When usovite-type Ba₂CaCuFe₂F₁₄ is calculated with r2SCAN+U, the net magnetic moment is 0.45 μB/atom.

We ran r2SCAN meta-GGA on monoclinic Na₂YTiS₄ in P2/m, #10 and found that its net magnetic moment is 0.12 μB/atom.

When monoclinic KUI₆ in C2/m, #12 is calculated with r2SCAN+rVV10, the net magnetic moment is 0.00 μB/atom.

We ran r2SCAN+U on monoclinic Na₃LiCoTeO₆ in C2, #5 and found that its net magnetic moment is 0.25 μB/atom.

When monoclinic Tl₂Pb₃US₆ in C2/m, #12 is calculated with r2SCAN+rVV10, the net magnetic moment is 0.00 μB/atom.

We ran r2SCAN meta-GGA on TaMoCo6 in P-6m2 and found that its net magnetic moment is 0.00 μB/atom.

When orthorhombic HfTi₄In in Cmmm, #65 is calculated with r2SCAN meta-GGA, the net magnetic moment is 0.00 μB/atom.

We ran r2SCAN+U on CuMn2Ti3(PO4)6 in P1 and found that its net magnetic moment is 0.25 μB/atom.

We ran r2SCAN meta-GGA on NiCu2Au8 in C2/m and found that its net magnetic moment is 0.00 μB/atom.

We ran r2SCAN+rVV10 on triclinic AgAu₂F₁₂ in P-1, #2 and found that its net magnetic moment is 0.00 μB/atom.

We ran r2SCAN meta-GGA on orthorhombic Fe₂Pd₅Zn in Pbam, #55 and found that its net magnetic moment is 0.00 μB/atom.

When Sc3MnC3 in Cmcm is calculated with r2SCAN meta-GGA, the net magnetic moment is 0.00 μB/atom.